Calculated properties

We ran r2SCAN+rVV10 on Ca₃SrBr₈ [R3̄m] and found that its hole effective mass in the ab plane is 2.2 m₀ and its m*_h,∥c is 0.62 m₀.

When ScNb₃P₆O₂₄ [R3] is calculated with r²SCAN, the hole effective mass in the ab plane is 9.8 m₀ and the m*_h,∥c is 8.2 m₀.

When AlInZn₃O₆ [R3m] is calculated with r²SCAN, the hole effective mass in the ab plane is 1.5 m₀.

When HfZr2Pt4Sb4 [I-42m] is calculated with r²SCAN, the hole effective mass in the ab plane is 0.41 m₀ and the m*_h,∥c is 3.9 m₀.